DFT results

compound	space group	system	experiment	theory	result
Co6TiSi4	P-6m2	-	-	DFT-r2SCAN	density of states within about 0.4 eV of the Fermi level 0.682 states/eV per atom
P2Ir2O7	Fd-3m	-	-	MACE-MPA-0 (machine-learned potential)	longitudinal speed of sound in a polycrystal 6.331 km/s; transverse speed of sound in a polycrystal 3.402 km/s; elastic Debye temperature 512.4 K
Zn2Al2S2Se3	P-3m1	-	-	rev-vdW-DF2	bulk modulus 42 GPa
ordered Hg0.2Mg0.4Zn0.4Se0.2Te0.8	Cm	+1% biaxial strain in the (010) plane	-	PET-OMAD-S (machine-learned potential)	volume 30 Å³/atom
Mg4TiSnO8 (magnesium titanium tin oxide)	P-1	-	-	DFT-PBEsol	volume 12 Å³/atom
CdCoF5 (cadmium cobalt fluoride)	Immm	spins ferromagnetic	-	DFT (LDA)	density of states within about 0.4 eV of the Fermi level 0.577 states/eV per atom; spin polarisation near the Fermi level -77.50 %; largest spin moment on one atom 2.899 μB
Ga2Al3N3P2	R3m	-	-	DFT-HSE06	density of states within about 0.2 eV of the Fermi level 0.024 states/eV per atom
strontium arsenide	R-3c	-	Sr3As2 (phase not stated): formation enthalpy = -147.3 kcal/mol (298 K)	PET-OMat-S (machine-learned potential)	energy of formation -1.1 eV/atom